Simulation summary

ωB97M-V//ωB97X-D3(BJ) predicts that the gas-phase dissociation FCO⁺ → CF + O⁺ (remark: not checked against measurements) has a ΔE of dissociation at 0 K of 11.33 eV. rev-vdW-DF2 predicts that the Ag_n cluster (n = 5) adsorbed on a 1T-phase HfS2 monolayer (lowest-energy isomer identified, without surface reaction) (remark: the same calculation in r2SCAN+rVV10 missed its lab check) has an average adatom–adatom binding energy per atom of the cluster, isolated-adatom reference (positive = attractive) of 0.43 eV, an energy cost of splitting off one atom as an isolated adatom of 0.60 eV, a per-atom energy with the bulk metal as zero of 1.02 eV, an energy released per atom on forming the adsorbed cluster from free gas-phase atoms (positive if exothermic) of 1.75 eV and a binding energy relative to separate adsorbed clusters of 3 and 2 atoms (positive if bound) of 1.01 eV. r2SCAN+rVV10//rev-vdW-DF2 predicts that SiH4* + Cl* → SiH3* + HCl* on Si-terminated tetragonal WSi2(112) (remark: the same calculation in rev-vdW-DF2 missed its lab check) has an Ea relative to separately adsorbed reactants of 1.55 eV. r2SCAN+rVV10 gives a pseudomorphic Pd film on Ir(111) (remark: this method missed its lab check on wetting; this method wrongly makes the bulk metal magnetic) a wetting energy per atom for monolayer 1 (relative to unstrained bulk metal, negative if wetting is favorable) of -0.32 eV, a ΔEf (ML 2) per atom vs. unstrained bulk metal of -0.06 eV, a ΔEf (ML 3) per atom vs. unstrained bulk metal of 0.05 eV and a change in surface energy on adding the first monolayer, relative to the bulk metal of -0.81 J/m2. r2SCAN+rVV10 gives wurtzite Al0.75Sc0.25N with B on 8.33% of the cation sites ((0001) film at 0% biaxial strain, one quasi-random Al32Sc12B4N48 cell, single domain) (remark: not checked against measurements) a stiffness matrix element C11 of 304 GPa, a stiffness matrix element C12 of 140 GPa, a stiffness matrix element C13 of 123 GPa, a stiffness matrix element C33 of 244 GPa and a stiffness matrix element C44 of 101 GPa. HSE06 ΔSCF on r2SCAN+rVV10 geometries gives a surface O atom (bonded to H and In, and to Al of the adsorbate; 0.4 Å above the adsorbate-free surface's top heavy atom) beside the adsorbed product of the step O-AlMeCl* + H2O → O-AlCl(OH)* + CH4 (earlier: AlMe2Cl monomer binds at O-H and loses Me as CH4) on OH-terminated amorphous InGaZnO4 (6.9 OH nm⁻²) (surface coverage 0.86 nm⁻²) (remark: its lab check passed, but had no case like this; one small patch, and a learned potential made the glass; the surface is metastable, as it has a lower form; the product may have lower forms) an O 1s binding energy (referenced to the vacuum level of the adsorbate-free surface, calibrated to one measured line) of 537.86 eV and an O 1s CLS relative to the substrate component of 3.33 eV. CCSD(T)//ωB97X-D3(BJ) gives the gas-phase ion-pair formation e⁻ + Sb2 → Sb⁺ + Sb⁻ + e⁻ (parent molecule: diantimony) (remark: not checked against measurements; an atom's spin-orbit lowering may be too small) a 0 K thermochemical threshold energy of 10.33 eV. RPBE//rev-vdW-DF2 gives the surface reaction CO2_ads → CO_ads + O_ads on Ru(0001) with 9.8 × 10¹⁴ cm⁻² of preadsorbed O (1.02 nm² surface supercell) an activation barrier relative to the adsorbed reactant of 1.42 eV, an activation energy of the reverse reaction from the separately adsorbed products of 1.27 eV and an energy of the activated complex relative to the reactant in the gas phase of 1.49 eV.